First-principles data

Q: What does PET-OMat-S (machine-learned potential) give for tetragonal Zr-Ta-Fe compound ZrTa₂Fe₃ (P4/mmm, tetragonal) (+2.4% biaxial (001) strain at constant perpendicular cell length)?
A: The energy relative to the unstrained cell is 21.56 meV/atom and the mean in-plane stress, positive in tension is 9.313 GPa.

Task: estimate the PET-OMat-S (machine-learned potential) result for monoclinic iron selenide (Fe₃Se₄) (C2/m, monoclinic) (-2% strain applied along the [100] axis).
Answer: energy relative to the unstrained cell 1.598 meV/atom and uniaxial stress, positive in tension -1.519 GPa

Q: What does PBEsol give for trigonal Zn₅Hg₃S₆Se₂ (P3m1, trigonal) (+1.6% (0001) biaxial strain)?
A: The energy relative to the unstrained cell is 3.497 meV/atom and the mean in-plane stress, positive in tension is 1.651 GPa.

Task: estimate the PBEsol result for PbSn2Mg2Te5 (I4mm) (+2% uniaxial strain along [110]).
Answer: energy relative to the unstrained cell 3.904 meV/atom and uniaxial stress, positive in tension 2.028 GPa

Task: estimate the r2SCAN result for tetragonal Zr₃GeO₈ (I-42m, tetragonal) (shear strain of +1.2% between the [001] and [110] directions).
Answer: energy relative to the unstrained cell 0.152 meV/atom and shear stress 0.362 GPa

Task: estimate the MACE-MPA-0 (machine-learned potential) result for tetragonal silver copper phosphide (AgCu₅P) (P4/mmm, tetragonal) (+2.4% biaxial (100) strain at constant perpendicular cell length).
Answer: energy relative to the unstrained cell 10.76 meV/atom and mean in-plane stress, positive in tension 4.881 GPa

Task: estimate the PET-OMat-S (machine-learned potential) result for cubic tantalum vanadium carbide (Ta₃VC₄) (Pm-3m, cubic) (+0.8% strain applied along the [001] axis).
Answer: energy relative to the unstrained cell 1.171 meV/atom and uniaxial stress, positive in tension 4.357 GPa

Task: estimate the r2SCAN+rVV10 result for tetragonal Ti-Ni-Cu compound TiNi₅Cu₂ (I4/mmm, tetragonal) (+1.6% biaxial (001) strain at constant perpendicular cell length).
Answer: energy relative to the unstrained cell 7.385 meV/atom and mean in-plane stress, positive in tension 6.460 GPa